DFT results

Formula	Case	Functional	Remark	Electron affinity [eV]
In$_{2}$GaSb$_{3}$Se$_{9}$	nanosheet	DFT-PBEsol	doubtful	4.53
SnO	sheet	DFT-PBEsol	-	2.52
BiAsSe$_{2}$Te	nanosheet, +2% biaxial strain in its plane	TPSS	doubtful	5.16
WSeTe	nanosheet, +0.5% biaxial strain in its plane	DFT-HSE06	doubtful	3.72
VReSe$_{2}$S$_{2}$	nanosheet, -0.5% uniaxial strain in its plane, at right angles to a shortest lattice vector	PW91	doubtful	4.23
CoBrCl	nanosheet	HSEsol	doubtful: the run may have ended in a false, metastable or unconverged electronic or spin state	4.55
BiSb$_{3}$Se$_{3}$Te$_{3}$	nanosheet	DFT-PBE	doubtful	4.28
SnHfS$_{4}$	nanosheet, on the lattice of SnPtS4	optB88-vdW	-	6.26